Simulation summary

the reaction of H$_{3}$PO$_{4}$ with Ge(OH)$_{3}$(OGe(OH)$_{3}$) in aqueous solution to form P(O)(OH)$_{2}$(OGe(OH)$_{3}$) and Ge(OH)$_{4}$ (1 M in pure H2O, no dissociation, no explicit solvent waters) was studied in ωB97M-V/C-PCM//B3LYP-D4 (remark: checked against only a few measurements), where its ΔG$_{rxn}$ at 25 °C equals 4.0 kJ mol⁻¹.
self-trapped holes (peroxide, charge state +2) in amorphous In-Ga-O (In:Ga = 2:1) (on atoms within a few angstroms of one oxygen site at the valence band top, originally bonded to indium atoms at 2.02, 2.07 and 2.14 Å) was studied in HSE06 hybrid DFT (remark: a learned potential made the glass; not checked against measurements, and a related check on crystals missed; one site in one model), where its (2+/0) transition level below the conduction band equals 1.40 eV and its (2+/0) transition level above the valence band equals 1.13 eV.